Compound, System, Theory, Remark, Quadrupole coupling C_Q of ¹⁷O [MHz]
low-density a-InGaZnO₄ model with ρ = 5.53 g·cm⁻³, "O atom (bonded to 2 In, 1 Ga and 1 Zn at 1.90 to 2.33 Å), quenched structure 2, no defects", LAK on r²SCAN geometries, such values missed their lab check; a learned potential made the glass, 2.62